Compound  Symmetry  System  Functional  Remark  Result
Hg3 Pb1 S2 Te2  Amm2  -  DFT-r2SCAN  without LO-TO splitting  ω$_{max}$(Γ) 269 cm^-1
Cd2 Mg1 S1 Te2  Cm  -  DFT-r2SCAN  -  CBM effective mass 0.15 m_e
CSi3  P-6m2  -  sX-LDA  -  calculated electronic band gap 0.0 eV
Al5 As5 Ga1 Sb1  P3m1  -  DFT-PBEsol  -  calculated electronic band gap 0.2 eV
As1 P1 Sc2 Se8  C2  -  rVV10  -  formation energy from the elements -0.6 eV per atom
Bi1 La1 O4  C2/c  -  r²SCAN+D4  -  formation energy from the elements -2.2 eV per atom
Ca3TaN3  Cmcm  -  DFT-PBEsol  -  aggregate shear-wave velocity V$_S$ 3.114 km s⁻¹; Debye temperature from elastic constants 403.6 K
ordered Hg$_{0.5}$Zn$_{0.5}$Se$_{0.75}$Te$_{0.25}$  Cm  on the lattice of Cd2Zn2Se3Te  DFT-r2SCAN  -  lowest ω$_{opt}$(Γ) (< 0 if imaginary) 19.20 cm^-1